{"compound": "RuSi4P4", "space_group": "P1", "system": "Ge on P's site, site 1a at 0.34 0.23 0.76, in the growth that favours it most", "method": "r2SCAN with HSE06 band edges", "defect formation enthalpy with the Fermi energy at midgap [eV]": 0.93}
{"compound": "monoclinic Al2Ge2O7", "space_group": "C2/c", "system": "Ge_{Al}, in the growth that favours it most", "method": "r2SCAN with HSE06 band edges", "defect formation enthalpy with the Fermi energy at midgap [eV]": 0.16}